PBEsol on HSE06 geometries run on AlN, Hf-Ca pair (Hf_Al–Ca_Al), charge -1, spin 1/2, about C1 symmetry, nucleus: Hf with 5 N at 2.01 to 2.89 Å, part of the defect and with the most spin (remark: hardly checked against measurements for such a metal; the orbital term is left out, and may be large; the isotropic part lacks core polarization) finished: isotropic ¹⁷⁷Hf hyperfine coupling a = 125 MHz, axial ¹⁷⁷Hf hyperfine coupling b (A∥ = a + 2b) = 17.6 MHz
DD-PBE0 on HSE06 geometries run on hafnon (HfSiO4), Cu atom occupying a Hf lattice site (Cu_Hf), charge +1, spin 2, about C1 symmetry, nucleus: Hf with 8 O at 2.07 to 2.28 Å, 3.88 Å from the atom with the most spin (remark: hardly checked against measurements for such a metal; a lower, rearranged state exists; the isotropic part lacks core polarization) finished: isotropic ¹⁷⁷Hf hyperfine coupling a = -4.66 MHz, axial ¹⁷⁷Hf hyperfine coupling b (A∥ = a + 2b) = -0.18 MHz
PBEsol on HSE06 geometries run on m-HfO2, Sc-F pair (Sc_Hf–F_O), charge -1, spin 1/2, on the O site with 3 Hf at a mean 2.08 Å, about C1 symmetry, nucleus: Hf with 7 O at 2.04 to 2.24 Å, 3.54 Å from the atom with the most spin (remark: hardly checked against measurements for such a metal; the orbital term is left out, and may be large; the isotropic part lacks core polarization) finished: isotropic ¹⁷⁷Hf hyperfine coupling a = 11.0 MHz, axial ¹⁷⁷Hf hyperfine coupling b (A∥ = a + 2b) = -0.37 MHz
HSE06 hybrid DFT run on ordered Hf0.5Zr0.5O2 (#7), N-N pair (N_O–N_O), polar orthorhombic phase, Hf and Zr in alternate (001) planes, charge +1, spin 1/2, on the O site with 1 Hf and 2 Zr at a mean 2.11 Å and the O site with 1 Hf and 2 Zr at a mean 2.11 Å, about C1 symmetry, nucleus: Hf with 6 O at 2.05 to 2.23 Å and 2 N at 2.16 to 2.90 Å, 2.16 Å from the atom with the most spin (remark: the isotropic part lacks core polarization) finished: isotropic ¹⁷⁷Hf hyperfine coupling a = -5.29 MHz, axial ¹⁷⁷Hf hyperfine coupling b (A∥ = a + 2b) = 0.73 MHz